Simulation summary

When TiAuZn2 (110) [Fm-3m, no. 225] (8.7 Å film) is calculated with DFT (PBEsol), the E_vac − EF is 4.50 eV.